hexagonal AsSc (P63/mmc, No. 194), (10-12) facet by r²SCAN → surface energy γ 1.23 J/m^2
cubic ordered Sr0.25Ca0.75Cl2 (Pm-3m, No. 221), (110) facet by r²SCAN → surface energy γ 0.32 J/m^2
orthorhombic Cu8GeS5Te (Pmn21, No. 31) by HSE06 → theoretical band gap 1.52 eV
hexagonal Al2Be3Co (P63/mmc, No. 194) by PBEsol → theoretical band gap 0.00 eV
tetragonal NiPt3S4 (P42/m, No. 84), temperature: 300 by r²SCAN → lattice thermal conductivity along [001] at room temperature obtained by solving the BTE with r2SCAN force constants 23.81 W/m·K
Na4LiAgAl2F12 (R3) by r²SCAN → dh 15.8 pC/N, minimum principal converse piezoelectric coefficient d with the field along the polar axis -5.0 pC/N, maximum shear-mode piezoelectric charge coefficient 23.5 pC/N, max. thickness-shear k² 12.1 %
MgZn2O3 (Cmc21), (310) surface by r²SCAN → surface energy γ 1.24 J/m^2
cubic CsCuS3Te (P213, No. 198) by r2SCAN+rVV10 → ρ 3.67 g cm⁻³, E_compound − E_competing phases 16 meV/atom, energy of cohesion 3.32 eV per atom